We ran r²SCAN on orthorhombic IrRu$_{2}$Cr [#62] and found that its shortest Ru–Ir distance is 2.63 angstrom and its shortest Cr–Ru distance is 2.64 angstrom.